compound; system; functional; remark; IR band intensity per simulation cell (sum over both field directions parallel to the surface) [km/mol]
α-cristobalite SiO₂(101) surface with 4.9 single silanol groups per nm²; "band of the C-H stretch of CH2 bonded to two C (mixed with the symmetric C-H stretch of CH2 bonded to two C; one mode per cell) at the reacting site after the step O-H* + Ir(MeCp)(chd) → O-Ir(chd)* + MeCpH (chd = 1,3-cyclohexadiene), lateral cell size 1.6 nm²"; DFT (PBEsol); "not checked against measurements; the product may have lower forms; rough, from few k-points"; 29